crystal	system	functional	remark	principal ¹⁴N hyperfine value (smallest in size) [MHz]	principal ¹⁴N hyperfine value (middle in size) [MHz]	principal ¹⁴N hyperfine value (largest in size) [MHz]	core-polarization part of the isotropic ¹⁴N hyperfine coupling [MHz]
beta-N4Si3	N-site O, charge -2, spin 1/2, on the N site with 3 Si at a mean 1.74 Å, about C1 symmetry, nucleus: N with 3 Si at 1.71 to 1.82 Å, 4.45 Å from the atom with the most spin	HSE06	this charge is never the stable one	23.2	23.5	29.6	-1.54